Computed values

According to r2SCAN+U, RbCrV3O8 (space group Cm) has a volume of 11.3 Å³ per atom.
According to r2SCAN+rVV10, Mg4Cu3AgSb4 (space group I-4c2) has a volume of 20.0 Å³ per atom.
According to r²SCAN, MoReB4 (space group P-6m2) has a volume of 9.3 Å³ per atom.
At the r2SCAN+rVV10 level, CdSbAs (space group I212121) shows a volume of 27.6 Å³ per atom.
According to r²SCAN, Y6Sc7Te8Se6 (space group R-3) has a volume of 26.1 Å³ per atom.
At the GGA-PBEsol level, YMn2H (space group C2/m) shows a volume of 12.7 Å³ per atom.
According to HSE, SnGeB6 (space group Imma) has a volume of 11.4 Å³ per atom.
According to HSE, BiAsO3 (space group P213) has a volume of 17.7 Å³ per atom.
According to r²SCAN, Pd2TiO6 (space group C2/m) has a volume of 11.0 Å³ per atom.
At the r2SCAN+rVV10 level, Ti3Ru3SiP2 (space group P-62m) shows a volume of 13.8 Å³ per atom.
At the GGA-PBEsol level, Re3Ni (space group Pm-3m) shows a volume of 13.5 Å³ per atom.
According to r2SCAN+rVV10, Ag3Ru4Te8SBr (space group P21) has a volume of 22.6 Å³ per atom.
At the r²SCAN level, Ca2Hf2TiSn3O14 (space group Cc) shows a volume of 12.3 Å³ per atom.
According to r²SCAN, RuTa2O6 (space group P42/mnm) has a volume of 11.5 Å³ per atom.
According to r²SCAN, LuNiC2 (space group Cm) has a volume of 11.4 Å³ per atom.
According to r2SCAN+rVV10, K2NaAgAl4S8 (space group P21/c) has a volume of 22.5 Å³ per atom.